1. Hf<sub>2</sub>Ti<sub>2</sub>AlN<sub>3</sub> (P-3m1): DFT-PBE density of states within about 0.4 eV of the Fermi energy 0.292 states/eV per atom
2. Ag<sub>6</sub>AsPO<sub>8</sub> (P23), at p = 4 GPa: DFT-PBE (remark: doubtful) density of states within about 0.4 eV of the Fermi energy 0.075 states/eV per atom
3. ordered TiPdGe<sub>0.5</sub>Si<sub>0.5</sub> (Pmn2<sub>1</sub>), with the lattice vectors of Ti<sub>2</sub>Ni<sub>2</sub>GeSi: DFT-PBE (remark: doubtful: the average over energy may be far from the value at the Fermi level itself, and can even change the other way) density of states within about 0.4 eV of the Fermi energy 0.384 states/eV per atom
4. ordered FeSn<sub>0.5</sub>Si<sub>0.5</sub> (P-6m2), at p = 6 GPa: DFT-PBE density of states within about 0.4 eV of the Fermi energy 0.897 states/eV per atom, spin polarization near the Fermi level -58.10 %, largest on-site spin moment 1.165 μB